Formula & Case & Method & Remark & E$_{th}$ (thermochemical, 0 K) [eV] \\
\hline
polar dissociation of an isolated Ti(SiH$_3$)Cl$_3$ molecule by electron impact to isomerized Ti(SiH$_3$)Cl$_2$⁺ and Cl⁻ & - & B2GP-PLYP-D3(BJ)//ωB97X-D3(BJ) & not checked against measurements & 8.67 \\
gas-phase ion-pair formation e⁻ + Se(tBu)Cl → Se(tBu)⁺ + Cl⁻ + e⁻ & - & B2GP-PLYP-D3(BJ)//ωB97X-D3(BJ) & not checked against measurements & 7.53 \\
the gas-phase dissociative ionization e⁻ + InMe(CF3) → InMe⁺ + CF3 + 2 e⁻ & - & CCSD(T)//ωB97X-D3(BJ) & not checked against measurements & 8.56 \\
the gas-phase dissociative electron attachment e⁻ + ZnMe2(OMe2) → ZnMe(OMe2)⁻ (as loosely held pieces) + CH3 & - & B2GP-PLYP-D3(BJ)//ωB97X-D3(BJ) & not checked against measurements & 2.39 \\
O⁻ formation from gaseous VOCl$_2$ by electron-induced ion-pair dissociation, leaving VCl$_2$⁺ & - & r2SCAN-D4//ωB97X-D3(BJ) & not checked against measurements & 13.61 \\
reaction In(SH)$_3$(g) + e⁻ → In(SH)$_2$⁺(g) + SH(g) + 2e⁻ & - & B2GP-PLYP-D3(BJ)//ωB97X-D3(BJ) & not checked against measurements & 10.16 \\
the gas-phase dissociative electron attachment e⁻ + ZnCl(dmp) → Zn(dmp) + Cl⁻ & dmp: 3-dimethylaminopropyl & r2SCAN-D4//ωB97X-D3(BJ) & not checked against measurements & 1.30 \\
the gas-phase ion-pair formation e⁻ + Al(SiCl3)Cl2 → Al(SiCl3)Cl⁺ + Cl⁻ + e⁻ & - & r2SCAN-D4//ωB97X-D3(BJ) & not checked against measurements & 8.58 \\